Computed values

Calculations on PtIn₄Ga (P4/mmm) with HISS yield a theoretical energy gap of 0.00 eV.
Calculations on GaAl₃P₃As (P3m1) with DFT-LDA yield a theoretical energy gap of 1.37 eV.
With HISS, we obtain for Ag₂HgSiSe₄ (I-42m) a theoretical energy gap of 1.29 eV.
Calculations on the (001) TiAl₁₂ surface (Im-3) (3.8 Å thick) with HSE06 hybrid DFT yield a theoretical energy gap of 0.00 eV.